Relaxed structures from a DFT study of an O vacancy near the interface of amorphous Al2O3 on amorphous SiO2

They can include metastable forms and reference structures, such as a clean host or a free molecule. Learned potentials proposed many of the starting structures, and made any amorphous part.

A reaction's end (Al52H2O147Si35), relaxed in r2SCAN:
236
Lattice="11 0 0 0 11 0 0 0 24.3453" pbc="T T T"
Al 5.352 0.991 0.136
Al 2.387 8.389 0.051
Al 2.493 2.9 0.152
O 2.87 6.328 0.21
Si 7.12 7.407 0.25
O 1.043 1.936 0.375
Si 8.892 5.141 0.412
O 4.194 8.684 0.362
O 4.071 2.152 0.516
Al 5.989 4.808 0.584
O 2.39 10.276 0.603
Al 0.887 0.194 0.759
Al 10.51 2.792 0.846
O 7.641 4.338 1.139
O 9.431 1.52 1.178
O 6.058 6.535 1.18
Al 9.845 7.753 1.236
O 8.083 8.299 1.255
O 9.542 6.027 1.646
Al 3.842 9.988 1.621
O 5.136 0.181 1.745
O 1.856 7.979 1.701
O 2.628 3.692 1.781
Al 2.376 6.297 1.945
O 5.428 4.102 2.079
Al 4.164 2.94 2.187
O 10.91 3.529 2.399
O 0.623 10.837 2.507
Al 8.499 1.256 2.569
O 10.51 8.517 2.613
Al 7.399 9.083 2.835
O 7.487 10.826 2.792
Al 5.42 6.765 2.919
Al 1.257 9.164 2.891
Al 7.123 4.101 2.998
Al 10.311 5.134 2.994
O 1.177 5.523 2.965
O 5.785 8.457 2.954
O 7.078 2.262 3.105
Al 1.502 3.669 3.211
O 3.675 6.421 3.197
O 3.067 9.842 3.19
Al 5.92 0.849 3.274
O 4.414 1.981 3.639
O 8.751 4.371 3.688
Al 0.319 0.848 3.917
O 1.651 1.974 3.897
O 6.364 5.608 3.926
O 9.602 1.344 3.963
O 8.373 8.389 4.101
O 10.147 6.263 4.323
Al 10.185 7.989 4.342
O 2.747 4.053 4.452
O 0.977 8.525 4.535
Al 3.857 10.251 4.699
O 5.538 10.814 4.696
Al 3.01 5.742 4.802
Al 3.154 2.318 4.99
Al 9.115 5.19 5.344
Al 9.419 2.377 5.392
O 10.878 3.334 5.385
O 0.237 10.874 5.455
O 2.986 0.51 5.6
O 3.541 8.786 5.651
O 4.407 5.681 5.815
Al 6.212 5.933 5.759
Al 7.869 8.212 5.811
O 7.987 6.388 6.008
Al 1.853 8.303 6.008
O 8.379 3.639 6.053
O 7.953 10.033 6.135
O 1.998 6.57 6.176
O 6.085 7.725 6.174
O 9.829 8.344 6.191
Al 6.475 0.013 6.253
Al 9.677 10.431 6.447
Al 1.587 0.126 6.582
O 6.544 1.653 6.625
O 9.505 1.243 6.728
O 3.548 2.927 6.685
O 10.285 5.488 6.723
Al 4.708 8.501 6.928
Al 10.993 3.947 6.998
O 6.112 4.579 7.018
Al 7.124 3.152 7.149
Al 4.354 4.521 7.256
O 5.565 9.987 7.303
O 1.673 9.511 7.389
O 1.573 4.226 7.631
Al 9.818 6.926 7.61
O 1.282 1.421 7.71
Al 1.864 5.924 7.93
Al 2.508 2.792 8.218
O 10.091 10.49 8.191
Al 10.51 1.318 8.334
O 3.597 5.841 8.335
O 10.158 3.122 8.358
O 0.455 6.989 8.461
O 8.746 8.125 8.52
O 3.957 8.721 8.561
O 8.723 5.699 8.749
O 7.398 3.276 8.943
O 4.279 3.581 8.984
Al 5.666 9.577 9.046
Al 2.405 9.384 9.058
Al 8.912 9.716 9.241
Al 9.002 4.05 9.327
Al 7.737 6.99 9.399
O 7.28 10.358 9.368
O 6.195 7.875 9.616
O 4.99 0.022 9.834
Al 5.875 3.597 9.824
O 1.882 2.761 9.884
Al 3.769 5.232 10.102
O 1.749 5.455 10.053
O 10.838 1.049 10.169
Al 0.641 6.855 10.239
O 2.384 10.763 10.165
O 1.895 8.171 10.35
O 5.667 5.234 10.392
Al 6.647 0.597 10.577
Al 1.586 1.305 10.826
O 9.539 9.871 10.838
O 8.289 1.2 10.918
O 9.776 4.18 10.886
O 5.945 2.359 11.097
O 7.778 6.746 11.139
O 4.03 6.769 11.095
Si 9.665 0.422 11.203
Al 1.492 3.994 11.229
Al 5.886 6.912 11.218
O 10.309 7.287 11.192
Al 3.978 10.911 11.283
Si 2.976 7.876 11.575
O 3.289 4.161 11.656
H 3.848 9.043 11.652
O 3.152 1.349 11.908
O 5.791 10.893 12.032
O 0.891 2.452 12.165
O 7.57 4.004 12.218
Si 9.044 7.095 12.154
Si 9.152 4.311 12.381
O 0.914 5.125 12.475
Si 6.446 2.944 12.593
O 10.204 0.649 12.711
O 5.967 7.825 12.743
H 3.516 10.415 12.845
O 2.154 7.449 12.867
O 9.245 5.771 13.051
O 8.543 8.27 13.138
Si 10.777 2.049 13.314
O 5.275 3.802 13.297
Si 3.658 3.927 13.263
O 9.714 3.233 13.41
O 6.958 1.692 13.485
Si 6.114 0.292 13.583
Si 3.275 0.996 13.58
Si 1.683 6.009 13.559
Si 7.045 8.432 13.792
O 3.055 2.616 13.986
O 3.05 5.237 14.029
O 6.88 10.023 14.182
O 4.733 0.706 14.294
O 2.094 0.218 14.387
O 0.698 6.416 14.748
O 0.155 1.794 14.852
O 6.984 7.695 15.229
Si 1.074 0.667 15.555
O 0.232 10.418 16.112
Si 0.002 6.537 16.186
O 9.823 5.445 16.425
O 10.366 8.013 16.396
O 1.857 1.31 16.791
Si 6.859 7.828 16.832
Si 10.697 9.368 17.215
O 1.154 6.296 17.282
O 5.405 7.264 17.261
O 7.087 9.407 17.272
O 7.817 6.728 17.529
O 8.154 1.185 17.576
O 1.698 3.744 17.66
Si 8.861 5.522 17.737
O 8.217 4.014 17.938
O 3.209 8.309 17.916
O 9.441 9.973 18.013
Si 7.961 10.582 18.042
Si 1.878 2.215 18.104
Si 1.86 5.234 18.252
O 3.421 5.673 18.285
Si 4.216 7.096 18.305
O 0.725 9.015 18.397
Si 8.022 2.516 18.568
O 3.306 2.01 18.846
O 9.758 6.07 18.98
Si 2.207 8.995 18.973
O 0.755 1.697 19.184
O 6.536 2.288 19.214
O 2.648 10.504 19.238
O 7.284 10.758 19.518
O 1.113 5.224 19.702
O 9.064 2.411 19.832
Si 3.339 0.784 19.906
O 4.704 7.258 19.86
Si 6.346 0.947 20.13
O 4.842 0.407 20.218
Si 10.67 5.725 20.276
O 2.316 8.114 20.335
Si 0.804 1.387 20.793
O 9.711 4.689 21.056
Si 3.639 7.518 21.064
O 2.388 1.209 21.176
Si 9.587 3.116 21.21
O 10.965 0.106 21.287
O 10.992 6.806 21.401
O 6.652 1.318 21.642
O 0.091 2.612 21.563
O 3.345 6.191 21.927
O 4.282 8.623 22.055
O 9.929 8.96 22.12
O 8.584 2.808 22.436
Si 10.112 10.498 22.54
Si 0.016 7.857 22.613
O 8.675 0.199 22.749
Si 7.722 1.493 22.82
O 1.527 8.341 22.924
O 2.479 4.057 23.258
Si 3.415 5.356 23.306
Si 5.046 9.139 23.347
O 5.12 10.711 23.374
O 6.462 8.356 23.506
O 4.949 4.904 23.6
O 7.998 6.223 23.881
O 10.846 10.498 23.964
O 10.49 7.358 24.061
O 6.875 1.726 24.176
O 10.002 4.161 24.222

A reaction's end (Al52H2O147Si35), relaxed in r2SCAN:
236
Lattice="11 0 0 0 11 0 0 0 24.3453" pbc="T T T"
Al 2.379 8.413 0.039
Al 5.346 1.005 0.13
Al 2.487 2.908 0.142
O 2.869 6.343 0.203
Si 7.115 7.415 0.249
O 1.034 1.948 0.367
Si 8.887 5.151 0.411
O 4.187 8.704 0.358
O 4.062 2.16 0.507
Al 5.988 4.815 0.586
O 2.381 10.298 0.589
Al 0.875 0.211 0.76
Al 10.504 2.805 0.845
O 7.64 4.347 1.142
O 9.424 1.536 1.176
O 6.053 6.543 1.178
Al 9.841 7.762 1.225
O 8.081 8.309 1.246
O 9.534 6.038 1.645
Al 3.831 10.01 1.611
O 5.134 0.193 1.736
O 1.853 8 1.688
O 2.623 3.702 1.767
Al 2.372 6.319 1.937
O 5.424 4.107 2.077
Al 4.157 2.949 2.181
O 10.902 3.539 2.4
O 0.611 10.856 2.505
Al 8.496 1.27 2.571
O 10.505 8.526 2.6
Al 7.401 9.094 2.832
O 7.486 10.837 2.786
O 1.169 5.537 2.941
Al 5.42 6.778 2.919
O 5.788 8.468 2.948
Al 1.247 9.183 2.878
Al 7.121 4.111 3.002
Al 10.304 5.145 2.992
O 7.073 2.272 3.102
Al 1.501 3.686 3.195
O 3.673 6.437 3.19
O 3.057 9.87 3.176
Al 5.916 0.863 3.264
O 4.404 1.989 3.63
O 8.748 4.379 3.695
Al 0.31 0.87 3.915
O 1.644 1.994 3.888
O 6.359 5.614 3.923
O 9.593 1.363 3.966
O 8.377 8.388 4.09
O 10.156 6.264 4.329
Al 10.186 7.992 4.332
O 2.749 4.07 4.432
O 0.971 8.532 4.512
Al 3.852 10.277 4.684
O 5.537 10.831 4.684
Al 3.023 5.751 4.794
Al 3.144 2.335 4.984
Al 9.41 2.377 5.411
O 10.874 3.327 5.409
Al 9.127 5.187 5.356
O 0.231 10.891 5.445
O 2.979 0.526 5.594
O 3.544 8.789 5.604
O 4.407 5.694 5.821
Al 6.218 5.933 5.757
Al 7.879 8.21 5.802
O 7.994 6.386 6.008
Al 1.86 8.309 5.972
O 8.373 3.643 6.07
O 6.094 7.728 6.143
O 7.96 10.034 6.121
Al 6.487 0.025 6.235
O 1.996 6.574 6.155
O 9.835 8.347 6.185
Al 9.683 10.424 6.444
Al 1.578 0.149 6.576
O 6.548 1.66 6.631
O 9.493 1.235 6.736
O 3.524 2.947 6.672
O 10.299 5.484 6.733
Al 4.711 8.505 6.876
Al 10.998 3.936 7.024
O 6.108 4.59 7.022
Al 7.112 3.161 7.171
Al 4.348 4.527 7.267
O 1.657 9.51 7.33
O 5.572 9.987 7.264
Al 9.836 6.923 7.623
O 1.264 1.443 7.71
O 1.566 4.223 7.69
Al 1.862 5.934 7.902
O 10.099 10.486 8.193
Al 10.499 1.315 8.335
Al 2.537 2.791 8.255
O 3.586 5.861 8.341
O 10.134 3.115 8.368
O 0.469 6.973 8.476
O 8.76 8.125 8.518
O 3.955 8.713 8.493
O 8.722 5.697 8.751
O 4.268 3.566 8.949
O 7.36 3.298 8.978
Al 2.388 9.368 8.984
Al 5.673 9.566 8.996
Al 8.905 9.719 9.233
Al 8.984 4.051 9.335
O 7.275 10.376 9.347
Al 7.748 6.995 9.398
O 6.213 7.888 9.594
Al 5.812 3.623 9.846
O 4.971 10.983 9.807
O 1.934 2.704 9.949
O 2.355 10.817 9.982
Al 3.726 5.4 10.147
O 1.782 5.462 10.111
O 10.776 1.06 10.192
Al 0.706 6.894 10.267
O 1.894 8.228 10.3
O 5.597 5.271 10.425
Al 6.578 0.568 10.583
Al 1.548 1.22 10.823
O 9.511 9.86 10.84
O 9.778 4.15 10.887
O 8.208 1.156 11.017
O 5.867 2.356 11.114
O 7.776 6.749 11.137
O 4.032 6.967 11.101
Si 9.613 0.406 11.229
Al 5.87 6.97 11.216
O 10.326 7.25 11.195
Al 3.917 10.584 11.181
Al 1.527 3.974 11.25
Si 3.032 8.195 11.598
O 3.329 4.171 11.663
O 5.7 10.809 12.022
O 3.009 0.788 12.135
Si 9.056 7.07 12.147
O 0.953 2.395 12.199
O 7.578 3.935 12.209
Si 9.152 4.278 12.376
O 0.945 5.072 12.525
Si 6.413 2.929 12.593
O 10.207 0.624 12.722
O 2.117 7.492 12.765
O 6.001 7.823 12.765
O 9.229 5.737 13.043
O 8.582 8.247 13.147
Si 10.793 2.022 13.314
O 5.308 3.859 13.328
Si 3.704 4.03 13.26
O 9.732 3.204 13.402
O 6.814 1.657 13.512
Si 1.7 6.082 13.51
Si 6.053 0.214 13.555
Si 3.214 1.07 13.746
Si 7.088 8.418 13.799
O 3.108 2.672 13.952
O 3.086 5.325 14.017
O 6.906 10.014 14.167
O 4.626 0.48 14.265
O 2.118 0.2 14.536
O 0.719 6.479 14.72
H 4.088 8.231 14.797
O 0.163 1.778 14.859
H 3.767 8.821 15.114
O 7.028 7.692 15.241
Si 1.022 0.659 15.636
Si 0.02 6.545 16.159
O 0.165 10.42 16.163
O 9.855 5.436 16.401
O 10.35 8.003 16.414
Si 6.892 7.819 16.841
O 1.787 1.327 16.865
O 1.178 6.312 17.253
O 5.435 7.272 17.272
Si 10.68 9.338 17.261
O 7.119 9.398 17.284
O 7.837 6.699 17.525
O 8.202 1.159 17.608
O 1.72 3.773 17.672
Si 8.894 5.502 17.717
O 8.259 3.989 17.924
O 3.263 8.368 17.944
O 9.449 9.926 18.107
Si 7.978 10.563 18.082
Si 1.861 2.255 18.159
Si 1.881 5.272 18.247
O 3.438 5.713 18.279
Si 4.246 7.129 18.317
O 0.752 8.984 18.398
Si 8.049 2.504 18.579
O 3.298 2.026 18.872
O 9.787 6.056 18.958
Si 2.224 9.011 18.996
O 6.55 2.279 19.199
O 0.746 1.773 19.255
O 2.601 10.534 19.289
O 7.272 10.75 19.541
O 1.145 5.266 19.701
Si 3.329 0.805 19.939
O 9.067 2.418 19.863
O 4.733 7.267 19.874
Si 6.341 0.953 20.133
O 4.835 0.412 20.213
Si 10.692 5.746 20.266
O 2.335 8.11 20.339
Si 0.807 1.412 20.852
O 9.752 4.702 21.055
Si 3.658 7.521 21.07
O 2.399 1.252 21.218
Si 9.579 3.139 21.239
O 0.003 0.097 21.309
O 10.98 6.852 21.373
O 6.636 1.341 21.642
O 0.057 2.597 21.648
O 3.357 6.196 21.927
O 4.28 8.637 22.058
O 9.9 8.982 22.134
O 8.53 2.879 22.437
Si 10.999 7.878 22.607
Si 10.109 10.518 22.551
O 8.694 0.269 22.725
Si 7.708 1.537 22.817
O 1.51 8.365 22.917
O 2.474 4.069 23.249
Si 3.416 5.363 23.308
Si 5.047 9.153 23.349
O 5.126 10.725 23.366
O 6.459 8.364 23.504
O 4.947 4.905 23.603
O 7.989 6.228 23.878
O 10.48 7.355 24.048
O 10.821 10.5 23.984
O 6.866 1.748 24.176
O 9.999 4.173 24.22

A reaction's end (Al52H2O147Si35), relaxed in r2SCAN:
236
Lattice="11 0 0 0 11 0 0 0 24.3453" pbc="T T T"
Al 2.388 8.427 0.036
Al 5.356 1.006 0.135
Al 2.5 2.916 0.136
O 2.88 6.349 0.194
Si 7.129 7.426 0.245
O 4.194 8.712 0.346
O 1.043 1.961 0.358
Si 8.899 5.163 0.416
O 4.074 2.164 0.505
Al 5.998 4.822 0.587
O 2.388 10.307 0.586
Al 0.88 0.223 0.749
Al 10.515 2.817 0.843
O 7.651 4.356 1.142
O 9.44 1.542 1.174
O 6.07 6.551 1.175
Al 9.852 7.768 1.232
O 8.095 8.322 1.241
Al 3.842 10.017 1.606
O 5.144 0.199 1.741
O 9.541 6.047 1.654
O 1.872 8.014 1.688
O 2.636 3.704 1.762
Al 2.386 6.331 1.927
O 5.435 4.112 2.076
Al 4.17 2.951 2.18
O 10.915 3.549 2.4
O 0.62 10.874 2.498
Al 8.509 1.279 2.568
O 10.523 8.536 2.599
Al 7.418 9.104 2.83
O 7.5 10.846 2.788
O 1.187 5.547 2.935
Al 5.439 6.792 2.914
O 5.803 8.481 2.934
Al 1.261 9.201 2.872
Al 7.133 4.118 3.003
Al 10.316 5.152 2.998
O 7.086 2.281 3.102
Al 1.518 3.697 3.189
O 3.692 6.449 3.175
O 3.065 9.892 3.171
Al 5.932 0.868 3.273
O 4.415 1.994 3.633
O 8.759 4.389 3.703
Al 0.319 0.882 3.917
O 1.65 2.012 3.899
O 6.367 5.62 3.922
O 9.603 1.376 3.965
O 8.397 8.387 4.08
O 10.18 6.269 4.339
Al 10.208 7.999 4.334
O 2.773 4.084 4.423
O 0.987 8.557 4.508
Al 3.861 10.302 4.678
O 5.549 10.837 4.693
Al 3.044 5.768 4.77
Al 3.155 2.351 4.99
Al 9.405 2.385 5.412
O 10.863 3.348 5.42
Al 9.153 5.191 5.368
O 0.245 10.901 5.446
O 2.992 0.546 5.6
O 3.569 8.812 5.59
O 4.409 5.732 5.83
Al 6.232 5.947 5.752
Al 7.898 8.217 5.793
O 8.014 6.39 6.02
Al 1.89 8.342 5.961
O 8.384 3.661 6.089
O 1.994 6.595 6.1
O 6.117 7.747 6.087
O 7.971 10.04 6.108
O 9.848 8.354 6.184
Al 6.494 0.026 6.254
Al 9.69 10.425 6.442
Al 1.59 0.161 6.581
O 6.579 1.676 6.586
O 9.507 1.237 6.731
O 3.524 2.982 6.679
O 10.331 5.495 6.753
Al 4.758 8.525 6.854
Al 10.983 3.922 7.049
O 6.099 4.609 7.026
Al 7.103 3.176 7.164
Al 4.336 4.569 7.277
O 1.657 9.52 7.336
O 5.608 9.985 7.303
Al 9.842 6.928 7.631
O 1.263 1.464 7.699
O 1.547 4.237 7.716
Al 1.839 5.958 7.803
O 10.071 10.482 8.198
Al 10.502 1.302 8.331
Al 2.54 2.808 8.256
O 10.125 3.096 8.391
O 3.521 5.886 8.352
O 3.937 8.679 8.413
O 0.508 7.003 8.475
O 8.767 8.107 8.52
O 8.732 5.678 8.761
O 7.335 3.304 8.973
O 4.237 3.631 8.969
Al 2.435 9.35 8.982
Al 5.605 9.621 9.081
Al 8.888 9.696 9.243
Al 8.973 4.03 9.359
Al 7.737 6.976 9.387
O 7.264 10.323 9.412
O 5.14 0.497 9.514
O 6.198 7.85 9.546
Al 5.795 3.674 9.841
O 2.489 10.865 9.877
O 1.953 2.695 9.952
O 10.865 0.991 10.169
Al 3.688 5.384 10.153
O 1.756 5.462 10.238
Al 0.708 6.902 10.259
Al 6.697 0.752 10.426
O 5.563 5.314 10.422
O 1.904 8.285 10.383
H 4.519 9.383 10.554
Al 1.588 1.188 10.794
O 8.335 1.274 10.84
O 9.505 9.865 10.843
Al 4.136 10.957 10.841
O 9.78 4.124 10.902
O 7.767 6.749 11.135
O 10.308 7.254 11.147
Si 9.653 0.413 11.186
O 5.924 2.493 11.151
O 3.991 6.961 11.171
Al 5.854 7.014 11.187
Al 1.522 3.913 11.278
O 3.323 4.155 11.696
Si 2.862 7.979 11.738
O 5.788 10.986 11.847
O 3.076 0.766 12.036
Si 9.058 7.067 12.127
O 0.974 2.283 12.194
O 7.611 4.034 12.308
Si 9.208 4.285 12.409
H 3.32 9.185 12.414
Si 6.435 3.03 12.636
O 10.147 0.61 12.712
O 0.852 4.801 12.65
O 1.861 7.219 12.729
O 5.993 7.871 12.732
O 9.31 5.76 13.04
O 8.593 8.232 13.139
Si 10.794 1.976 13.309
Si 3.702 3.998 13.287
Si 6.104 0.264 13.42
O 9.746 3.169 13.416
O 5.31 3.927 13.383
O 6.829 1.72 13.506
Si 1.563 5.86 13.594
Si 3.253 1.005 13.661
Si 7.094 8.453 13.756
O 3.158 2.596 13.922
O 6.964 10.067 14.02
O 4.663 0.395 14.141
O 3.008 5.231 14.085
O 2.142 0.147 14.447
O 0.184 1.714 14.845
O 0.626 6.338 14.792
O 6.992 7.78 15.226
Si 1.085 0.61 15.591
Si 10.948 6.508 16.226
O 0.254 10.369 16.156
O 10.33 7.993 16.432
O 9.763 5.43 16.473
O 1.873 1.305 16.794
Si 6.827 7.867 16.827
O 5.364 7.292 17.219
O 1.112 6.284 17.311
Si 10.667 9.341 17.257
O 7.044 9.442 17.29
O 7.771 6.762 17.543
O 8.125 1.207 17.599
O 1.702 3.736 17.666
Si 8.798 5.543 17.778
O 3.159 8.303 17.9
O 8.143 4.042 17.982
O 9.41 9.985 18.017
Si 1.874 2.207 18.114
Si 7.932 10.604 18.061
Si 1.839 5.227 18.268
O 3.397 5.68 18.29
Si 4.19 7.108 18.283
O 0.68 8.998 18.455
Si 7.98 2.535 18.594
O 3.296 2.001 18.865
O 9.709 6.091 19.013
Si 2.182 8.986 18.983
O 0.74 1.681 19.174
O 6.497 2.292 19.237
O 2.641 10.495 19.226
O 7.269 10.773 19.545
O 1.074 5.204 19.707
O 9.038 2.432 19.844
O 4.704 7.282 19.828
Si 3.322 0.768 19.92
Si 6.324 0.954 20.159
O 4.823 0.401 20.253
Si 10.643 5.731 20.291
O 2.32 8.111 20.341
Si 0.779 1.385 20.788
O 9.684 4.701 21.083
Si 3.659 7.53 21.053
O 2.358 1.183 21.18
Si 9.582 3.125 21.221
O 10.91 0.126 21.28
O 10.997 6.812 21.404
O 0.097 2.635 21.54
O 6.642 1.349 21.661
O 3.377 6.202 21.915
O 4.301 8.643 22.035
O 9.923 8.959 22.125
O 8.611 2.787 22.462
Si 10.086 10.499 22.545
Si 0.021 7.866 22.614
O 8.637 0.172 22.765
Si 7.719 1.492 22.84
O 1.53 8.365 22.91
O 2.494 4.074 23.241
Si 3.431 5.372 23.3
Si 5.056 9.157 23.337
O 5.134 10.729 23.366
O 6.467 8.367 23.498
O 4.963 4.917 23.599
O 8.01 6.242 23.878
O 10.841 10.517 23.956
O 10.51 7.363 24.065
O 6.881 1.742 24.194
O 10.011 4.188 24.221

A reaction's end (Al52H2O147Si35), relaxed in HSE06:
236
Lattice="11 0 0 0 11 0 0 0 24.3453" pbc="T T T"
Al 5.352 1.012 0.125
Al 2.366 8.423 0.051
Al 2.486 2.907 0.152
O 2.871 6.342 0.22
Si 7.107 7.417 0.271
O 1.028 1.954 0.376
Si 8.874 5.152 0.426
O 4.168 8.724 0.364
O 4.065 2.162 0.511
Al 5.98 4.825 0.602
O 2.353 10.302 0.6
Al 0.848 0.22 0.772
Al 10.499 2.806 0.861
O 9.44 1.525 1.204
O 7.628 4.355 1.159
O 6.044 6.548 1.195
Al 9.836 7.76 1.232
O 8.077 8.304 1.265
O 9.539 6.036 1.647
Al 3.811 10.037 1.605
O 5.13 0.202 1.734
O 1.853 8.004 1.699
O 2.624 3.688 1.776
Al 2.375 6.327 1.95
O 5.42 4.104 2.087
Al 4.157 2.944 2.186
O 10.904 3.544 2.408
O 0.605 10.861 2.518
Al 8.495 1.267 2.587
O 10.509 8.523 2.602
Al 7.402 9.095 2.847
O 7.479 10.838 2.793
O 1.174 5.534 2.943
Al 5.42 6.777 2.936
Al 1.244 9.189 2.882
Al 7.117 4.112 3.01
Al 10.304 5.145 2.998
O 5.8 8.459 2.972
O 7.071 2.272 3.104
Al 1.504 3.69 3.2
O 3.673 6.439 3.202
O 3.056 9.883 3.177
Al 5.913 0.863 3.265
O 4.398 1.985 3.634
O 8.745 4.384 3.699
Al 0.305 0.877 3.928
O 1.636 2.002 3.903
O 6.353 5.607 3.931
O 9.588 1.363 3.982
O 8.387 8.399 4.098
O 10.156 6.264 4.33
Al 10.188 7.992 4.338
O 2.751 4.072 4.436
O 0.97 8.54 4.518
Al 3.849 10.291 4.684
O 5.534 10.84 4.69
Al 3.028 5.75 4.801
Al 3.137 2.339 4.989
Al 9.408 2.383 5.42
O 10.863 3.339 5.413
Al 9.127 5.188 5.358
O 0.229 10.893 5.454
O 2.972 0.533 5.597
O 3.548 8.803 5.603
O 4.408 5.699 5.828
Al 6.218 5.934 5.762
Al 7.887 8.21 5.807
O 7.992 6.386 6.005
Al 1.867 8.318 5.971
O 8.371 3.647 6.075
O 7.963 10.035 6.124
Al 6.492 0.026 6.237
O 2.003 6.583 6.155
O 6.1 7.729 6.151
O 9.833 8.344 6.189
Al 9.681 10.432 6.447
Al 1.575 0.151 6.582
O 6.561 1.659 6.632
O 9.496 1.239 6.74
O 3.517 2.953 6.676
O 10.297 5.49 6.734
Al 4.719 8.516 6.87
Al 10.986 3.939 7.028
O 6.102 4.586 7.015
Al 7.109 3.163 7.17
Al 4.346 4.528 7.27
O 1.667 9.513 7.333
O 5.579 9.991 7.267
Al 9.838 6.924 7.628
O 1.263 1.447 7.712
O 1.555 4.226 7.691
Al 1.859 5.934 7.897
O 10.093 10.493 8.191
Al 10.499 1.319 8.333
Al 2.53 2.8 8.254
O 3.578 5.854 8.339
O 10.126 3.117 8.37
O 0.471 6.965 8.482
O 8.766 8.127 8.521
O 3.964 8.712 8.486
O 8.723 5.705 8.749
O 4.269 3.57 8.95
O 7.354 3.308 8.974
Al 2.401 9.365 8.985
Al 5.678 9.559 8.997
Al 8.906 9.722 9.231
Al 8.975 4.057 9.331
Al 7.757 7.001 9.402
O 7.274 10.367 9.352
O 6.22 7.882 9.592
Al 5.811 3.623 9.849
O 4.976 10.97 9.812
O 1.943 2.7 9.949
O 2.36 10.811 9.983
Al 3.728 5.396 10.14
O 1.788 5.456 10.116
O 10.78 1.057 10.185
Al 0.711 6.886 10.272
O 1.9 8.221 10.296
O 5.597 5.27 10.422
Al 6.579 0.556 10.588
Al 1.551 1.215 10.816
O 9.519 9.86 10.832
O 9.755 4.151 10.884
O 8.209 1.143 11.007
O 5.876 2.353 11.113
O 7.779 6.748 11.136
O 4.037 6.963 11.09
Si 9.617 0.403 11.219
Al 5.873 6.965 11.207
O 10.33 7.244 11.2
Al 3.916 10.577 11.18
Al 1.546 3.969 11.254
Si 3.039 8.187 11.589
O 3.34 4.167 11.664
O 5.694 10.807 12.023
O 3.007 0.774 12.136
Si 9.058 7.062 12.147
O 0.957 2.389 12.19
O 7.575 3.927 12.228
Si 9.146 4.272 12.374
O 0.96 5.066 12.523
Si 6.413 2.917 12.596
O 10.209 0.624 12.708
O 2.133 7.482 12.759
O 6 7.818 12.754
O 9.229 5.73 13.039
O 8.576 8.231 13.149
Si 10.796 2.016 13.301
O 5.308 3.841 13.332
Si 3.708 4.02 13.26
O 9.741 3.2 13.392
O 6.812 1.645 13.511
Si 1.714 6.075 13.506
Si 6.05 0.206 13.554
Si 3.217 1.062 13.742
Si 7.08 8.408 13.792
O 3.111 2.662 13.942
O 3.093 5.314 14.016
O 6.902 10.003 14.156
O 4.627 0.474 14.265
O 2.124 0.193 14.534
O 0.735 6.476 14.713
O 0.163 1.763 14.843
H 4.035 8.225 14.838
H 3.711 8.818 15.149
O 7 7.687 15.233
Si 1.028 0.659 15.627
Si 0.038 6.546 16.151
O 0.187 10.421 16.17
O 9.871 5.441 16.393
O 10.379 8.005 16.408
O 1.792 1.349 16.84
Si 6.889 7.814 16.833
O 1.193 6.307 17.241
O 5.441 7.272 17.292
Si 10.698 9.336 17.261
O 7.132 9.39 17.267
O 7.839 6.69 17.496
O 8.205 1.153 17.583
O 1.719 3.778 17.685
Si 8.896 5.499 17.697
O 8.263 3.985 17.89
O 3.27 8.358 17.959
Si 1.867 2.256 18.145
O 9.457 9.926 18.089
Si 7.986 10.559 18.059
Si 1.882 5.276 18.25
O 3.44 5.71 18.29
Si 4.251 7.121 18.332
O 0.762 8.984 18.404
Si 8.055 2.502 18.547
O 3.305 2.025 18.849
O 9.774 6.054 18.947
Si 2.233 9.011 19.003
O 0.758 1.753 19.233
O 6.56 2.279 19.172
O 2.611 10.534 19.278
O 7.272 10.75 19.51
O 1.133 5.29 19.694
O 9.076 2.427 19.825
Si 3.335 0.809 19.918
O 4.734 7.253 19.888
Si 6.347 0.952 20.101
O 4.841 0.42 20.185
Si 10.677 5.756 20.257
O 2.35 8.123 20.352
Si 0.818 1.416 20.833
O 9.742 4.704 21.037
Si 3.664 7.518 21.083
O 2.408 1.26 21.194
Si 9.583 3.139 21.203
O 0.014 0.115 21.317
O 10.958 6.854 21.373
O 6.643 1.328 21.612
O 0.067 2.615 21.602
O 3.358 6.199 21.944
O 4.292 8.63 22.069
O 9.912 8.995 22.119
O 8.54 2.862 22.399
Si 10.114 10.526 22.545
Si 10.986 7.879 22.608
O 8.695 0.265 22.714
Si 7.709 1.531 22.786
O 1.497 8.348 22.933
O 2.479 4.071 23.266
Si 3.416 5.367 23.325
Si 5.042 9.158 23.362
O 5.115 10.728 23.373
O 6.452 8.374 23.536
O 4.946 4.912 23.618
O 7.972 6.227 23.899
O 10.448 7.368 24.044
O 10.815 10.508 23.981
O 6.868 1.746 24.143
O 9.969 4.16 24.233
